DFT results

DFT-r2SCAN predicts that an additional Br atom in a-Ti35Si22N43 (mean of per-cell values, equilibrium occupation probability of 0.5 for the minimum-energy site, ideal gaseous Br2) (remark: not checked against measurements; a site's energy may be too low, if the glass itself settled; a most stable site has a host atom moved to another place, and a lower one may have been missed; the glass itself settled at a site, which makes this unsure; a learned potential made the glass) has a log10 of the gas pressure in bar (25 °C) of -24.9, a log10 of the gas pressure in bar (100 °C) of -18.0 and a log10 of the gas pressure in bar (400 °C) of -5.9.